{"formula": "Ca₄Ag₃Si", "sg": "#166", "xc": "r2SCAN meta-GGA", "states at the Fermi level per eV per atom of its element (Ca 3d)": 0.45, "states at the Fermi level per eV per atom of its element (Ag 4d)": 0.025, "states at the Fermi level per eV per atom of its element (Si 3p)": 0.27}
{"formula": "CaNi₂Sn", "sg": "#194", "xc": "r2SCAN meta-GGA", "remark": "metallic, and in good metals electrons carry most of the heat", "bulk over shear modulus": 1.99, "longitudinal sound speed [km/s]": 4.42, "transverse sound speed [km/s]": 2.43, "mean sound speed [km/s]": 2.70, "Debye temperature [K]": 298, "minimum lattice thermal conductivity [W/(m K)]": 0.71}